First-principles data

[HSE06 on r2SCAN geometries] low-density non-crystalline InGaZnO4 (mass density 5.24 g/cm³), O atom (bonded to 2 In and 2 Zn; 3.88 Å from the defect) at interstitial H (charge -1; as a hydroxyl; nearest metals Zn at 2.7 Å, In at 2.7 Å, Ga at 3.0 Å, Ga at 3.1 Å and In at 3.2 Å) (remark: such values missed their lab check; a learned potential made the glass; metals trap two of the electrons, and in HSE06 such forms are almost never as stable as charge +1; includes a lasting rearrangement of the glass): ¹⁷O NMR quadrupolar coupling parameter C_Q = -3.59 MHz